DFT results

With harmonic transition-state theory on RPBE//rev-vdW-DF2, we obtain for the reaction Ir(EtCp)(cod)* → Ir(cyclo[C(CHCH3)CHCHCHCH])(cod)* + H* on Ir(211) precovered with 7.7 CO per nm² (1.82 nm² cell, cod: 1,5-cyclooctadiene) (remark: any barrier to entering the layer is left out; may be too fast, as any rise to the separated fragments isn't counted) a log10 of the reactive sticking coefficient at 300 °C, neglecting site blocking by the layer of -22.6.